Computed values

GaCu2RuSc4 (R-3m), Si replacing Ga (SiGa), sublattice concentration 1/4
functional: PBEsol
density of states within about 0.4 eV of the Fermi level: 0.608 states/eV per atom

RuCoZr2Si2 (C2/m)
functional: HSE06
density of states within about 0.4 eV of the Fermi level: 0.388 states/eV per atom

MoV7 (R-3m), Ta replacing Mo (Ta_Mo), sublattice concentration 1/4
functional: HSE06
remark: doubtful: it relaxed to a cell whose proportions differ from the given one's by over 8%
density of states within about 0.4 eV of the Fermi level: 1.000 states/eV per atom

MnCoCaGe2 (I-4m2), neutral Co-site vacancy (VCo), 25 atoms/cell
functional: optPBE-vdW
density of states within about 0.4 eV of the Fermi level: 0.648 states/eV per atom
spin polarisation near the Fermi level: -7.85 %
net spin moment of the cell: 13.04 μB
largest spin moment on one atom: 2.756 μB